At the RPBE on r²SCAN geometries level, Ru in solid solution in OsAl (space group Pm-3m, no. 221) (chemical potentials bounded by the elemental phases or spontaneous vacancy formation, competing compounds not considered) (remark: the same calculation in r2SCAN missed its lab check; this route is in doubt) shows an activation energy for Os-vacancy-mediated diffusion at equilibrium under Os-rich conditions, referenced to the most stable site of 3.94 eV, an equilibrium activation energy for diffusion by the Al vacancy mechanism, relative to its most stable site (Os-rich limit) of 7.14 eV, an equilibrium activation energy for diffusion by the Os vacancy mechanism, relative to its most stable site (Al-rich limit) of 3.22 eV and an activation energy for Al-vacancy-mediated diffusion at equilibrium under Al-rich conditions, referenced to the most stable site of 9.31 eV.